DFT results

compound & symmetry & case & functional & remark & result \\
\hline
Ga2TeS & - & two-dimensional (2D) nanosheet & DFT-PBEsol & doubtful & electron affinity 4.45 eV \\
RuOCl2 & - & two-dimensional (2D) nanosheet, with -1% equibiaxial strain applied in the sheet plane & HSEsol & doubtful: this k-mesh is coarse for a metal & work function 6.48 eV \\
MoSiC2 & P63mc & As substituting for C (next to 3 Mo and 1 Si), 1 in 16 & DFT-PBE & doubtful: the average over energy may be far from the value at the Fermi level itself, and can even change the other way & density of states within about 0.4 eV of the Fermi level 0.441 states/eV per atom \\
rhombohedral La2TeI2 & R-3m, #166 & - & PBE+D3(BJ) & - & volume 37.3 Å³/atom \\